- monoclinic Au6RhMg2 (C2/m, #12): DFT (r2SCAN) Vzz at the Mg nucleus -0.44 ×10²¹ V/m², EFG asymmetry parameter η at the Mg site 0.59, magnitude of the Mg quadrupole coupling constant 2.13 MHz, maximum magnesium nuclear quadrupole resonance (NQR) frequency 0.604 MHz, Vzz at the Rh nucleus -5.54 ×10²¹ V/m², EFG asymmetry parameter η at the Rh site 0.58
- tetragonal Ga3ZnCa (I-4m2, #119): DFT (r2SCAN) Ga–Ga nearest-neighbor distance 2.46 angstrom, closest Zn–Ga contact distance 2.57 angstrom, closest Ca–Ga contact distance 3.20 angstrom
- triclinic Mn3NiY4O12 (P-1, #2): r2SCAN+U E_above_hull 8 meV per atom, crystal density 5.77 g/cc
- orthorhombic potassium graphite (Fddd, #70): DFT (r2SCAN) plasma frequency ωp 4.17 eV, RMS Fermi velocity 6.33 ×10⁵ m/s, ρ0 × λ 20.0 ×10⁻¹⁶ Ω m², plasma frequency along the direction where it is lowest 0.96 eV, maximum plasma energy ħω_p 5.07 eV, ρλ product along the best axis 13.9 ×10⁻¹⁶ Ω m²; vs measured: plasma energy = 5.8 eV (unscreened, graphite intercalation compound, EELS)
- hexagonal ZrHfGeC (P-6m2, #187): DFT (r2SCAN) modulus of elasticity in shear 98.7 GPa, E 245 GPa, Poisson ratio 0.24, crystal density 9.08 g/cc, bulk modulus −V(∂P/∂V) 159 GPa, elastic anisotropy (universal index) 0.07
- tetragonal Rh4Ru (I4/m, #87): DFT (r2SCAN) L* 92, a* coordinate in CIELAB color space -1, CIE b* 2, CIELAB chroma 2
- triclinic C13H10ClNO (P-1, #2): r2SCAN+rVV10 K0 14 GPa
- tetragonal Al4RhBaSi2 (P4/mmm, #123): DFT (r2SCAN) Si–Si nearest-neighbor distance 2.47 angstrom, closest Rh–Al contact distance 2.54 angstrom, closest Ba–Si contact distance 3.27 angstrom
- tetragonal Pt2PdFe (P4/mmm, #123): DFT (r2SCAN) N(EF) 0.65 per eV per atom
- monoclinic Bi4Au2Pd (C2/m, #12): r2SCAN+rVV10 imaginary dielectric function ε2 (interband only) at 0.5 eV 119, imaginary dielectric function ε2 (interband only) at 0.75 eV 81, imaginary dielectric function ε2 (interband only) at 1 eV 54, imaginary dielectric function ε2 (interband only) at 1.25 eV 38, imaginary dielectric function ε2 (interband only) at 1.5 eV 29, imaginary dielectric function ε2 (interband only) at 2 eV 16
- tetragonal FeAgOSe (P4/nmm, #129): DFT (r2SCAN) atomic volume 17.0 A^3/atom
- orthorhombic ordered Pd3Te0.5Se0.5 (Amm2, #38): DFT (r2SCAN) imaginary dielectric function ε2 (interband only) at 3 eV 12, imaginary dielectric function ε2 (interband only) at 5 eV 5.7
- orthorhombic Au7Pd2Mg2 (Immm, #71): DFT (r2SCAN) imaginary dielectric function ε2 (interband only) at 3 eV 10, imaginary dielectric function ε2 (interband only) at 5 eV 5.1
- rhombohedral aluminum monotelluride (R-3m, #166): r2SCAN+rVV10 shifted to the HSE06 gap zero-frequency electronic refractive index 2.73, clamped-ion dielectric permittivity ε(∞) 7.48, optical constant n at 589 nm 3.03, long-wavelength birefringence 0.143, Δn at 589 nm 0.112, direct absorption onset at α = 1 μm⁻¹ 2.63 eV
- hexagonal Ga3CoDy8 (P63mc, #186): DFT (r2SCAN) net magnetisation without the 4f contribution 0.00 μB per formula unit
- LiCoS4 (P21/c): DFT (r2SCAN) magnetic moment 0.00 μB per atom
- tetragonal Al3PdBa (I4mm, #107): DFT (r2SCAN) atomic volume 22.4 A^3/atom
- triclinic barium germanate (P-1, #2): DFT (r2SCAN) calculated bandgap energy 4.08 eV
- cubic SnAu2Y (Fm-3m, #225): DFT (r2SCAN) plasma frequency ωp 6.78 eV, RMS Fermi velocity 11.1 ×10⁵ m/s, ρ0 × λ 12.0 ×10⁻¹⁶ Ω m²
- orthorhombic VAg2Cl5 (Imm2, #44): r2SCAN+U+rVV10 effective mass of holes in the b direction 3.8 m_0, hole eff. mass (a direction) 7.0 m_0, hole effective mass along c 11 m_0
- monoclinic V6MgO15 (Cm, #8): r2SCAN+U stiffness matrix element C46 -4.9 GPa
- rhombohedral BaCa2P2O8 (R-3, #148): DFT (r2SCAN) closest P–O contact distance 1.54 angstrom, closest Ca–O contact distance 2.37 angstrom, closest Ba–O contact distance 2.69 angstrom
- tetragonal GaAu3Ba2Sb4 (P-4m2, #115): r2SCAN+rVV10 average interband dielectric loss factor ε″ over the 800–2500 nm band 17
- monoclinic NpLi3S4 (P2/c, #13): DFT (r2SCAN) effective mass of holes in the b direction 1.8 m_0, hole effective mass along c 2.7 m_0, mh* normal to the bc plane 38 m_0